ordered InP0.5As0.5 [P2_13, no. 198], (001) face, 11.1 Å film by PBE+D3 → electron affinity χ 4.36 eV
ordered In0.5Ga0.5P [Pmn2_1, no. 31], (100) face, 4.0 Å film by HSE06@PBE → electron affinity χ 3.43 eV